At the r2SCAN on HSE06 geometries level, the Hf-N pair (Hf_La–N_O) in hexagonal La2O3 (charge +1, spin 1/2, on the O site with 6 La at a mean 2.73 Å, about C1 symmetry, nucleus: N with 1 Hf at 2.32 Å, 1 O at 2.63 Å and 5 La at 2.65 to 3.28 Å, part of the defect and with the most spin) (remark: this charge is never the stable one) shows a ¹⁴N quadrupole coupling constant e²qQ/h of 5.52 MHz and a local spin population from Voronoi analysis of 0.835 electrons.

According to r2SCAN on HSE06 geometries, the Li-Sc pair (Li_Al–Sc_Al) in w-AlN (charge -1, spin 1/2, about Cs symmetry, nucleus: N with 4 Al at 1.89 to 1.91 Å, 2.89 Å from the atom with the most spin, mean of 2 alike) has a ¹⁴N quadrupole coupling constant e²qQ/h of -0.14 MHz and a local spin population from Voronoi analysis of 0.043 electrons.

At the r2SCAN on HSE06 geometries level, the Be-vacancy pair (Be_Ga–V_N) in wurtzite GaN (charge +1, spin 1/2, about C3v symmetry, nucleus: N with 4 Ga at 1.91 to 1.97 Å, 1.91 Å from the atom with the most spin, mean of 3 alike) (remark: this charge is never the stable one) shows a ¹⁴N quadrupole coupling constant e²qQ/h of 0.61 MHz and a local spin population from Voronoi analysis of 0.040 electrons.

At the HSE level, Tc on Si's site in β-Si3N4 [P63/m] (charge -2, spin 1/2, about C1 symmetry, nucleus: N with 2 Si at 1.64 Å and 1 Tc at 2.05 Å, 2.05 Å from the atom with the most spin) (remark: the sign means little, as η is near 1) shows a ¹⁴N quadrupole coupling constant e²qQ/h of -1.10 MHz and an asymmetry of the EFG tensor of 0.97.

According to r2SCAN on HSE06 geometries, the C-O pair (C_N–O_N) in cubic BN [F-43m] (charge +1, spin 1/2, about C1 symmetry, nucleus: N with 4 B at 1.56 to 1.59 Å, 2.51 Å from the atom with the most spin) has a ¹⁴N quadrupole coupling constant e²qQ/h of 0.30 MHz and a local spin population from Voronoi analysis of 0.050 electrons.